First-principles data

PBEsol (partly with r2SCAN force constants) + T-matrix gives a Cr atom occupying a C lattice site (Cr_C) in 3C-SiC (q = +1, 2S = 3, relaxed to a structure like Cr_i + adjacent vacancy) (remark: not checked against measurements; the defect's scattering is probably a little low; a weak resonance can come from the cell's size; leaves out scattering by the defect's spin or reorientation) a resonant phonon-scattering frequency of 2.9 THz.